Simulation summary

Measurements on ScN (Fm-3m) find a band gap of 0.9 eV.
Task: estimate the DFT-HSE06 result for rock-salt ScN (Fm-3m).
Answer: calculated energy gap 0.91 eV

Task: estimate the DFT-r2SCAN result for BaLa2SnO6 (R-3).
Answer: calculated energy gap 4.13 eV

Task: estimate the DFT-r2SCAN result for the Sc-Pt-Ga compound Sc2PtGa (P4/mmm) (lattice fixed to that of Sc2CoGa).
Answer: calculated energy gap 0.00 eV

Task: estimate the CAM-B3LYP result for Hg2SnSiP4 (Fmm2).
Answer: calculated energy gap 3.07 eV

Q: What does DFT-HSE06 give for Sn5Se2Te3 (Immm) (on the lattice of Pb5Se2Te3)?
A: The calculated energy gap is 0.24 eV.

Task: estimate the HISS result for the Ba-Pt-Cu compound Ba2PtCu (R3m).
Answer: calculated energy gap 0.00 eV

Q: What does optB88-vdW give for ZrNbSe3Te (Pm) ((001) in-plane biaxial strain of -1.5%)?
A: The calculated energy gap is 0.00 eV.

Q: What does evGW0@r²SCAN give for Ba4Sr3MgGe4 (barium strontium magnesium germanide) (Pm)?
A: The calculated energy gap is 0.24 eV.

Task: estimate the DFT-HSE06 result for Ba7Y3O2 (barium yttrium oxide) (Cmmm) (lattice fixed to that of Ba7In3O2).
Answer: calculated energy gap 0.00 eV

Task: estimate the DFT-HSE06 result for MgZn5S4Te2 (R3).
Answer: calculated energy gap 2.54 eV

Task: estimate the vdW-DF-cx result for C6H12AgN2O8 (P-1).
Answer: calculated energy gap 0.00 eV

In experiments on Mg0.5Zn0.5O (alloy), the band gap is 4.5 eV (film).
Q: What does PBEsol+D3 give for MgZnO2 (magnesium zinc oxide) (Cm) (under biaxial strain of +1.6% in the (001) plane, other dimensions fixed)?
A: The calculated energy gap is 1.83 eV.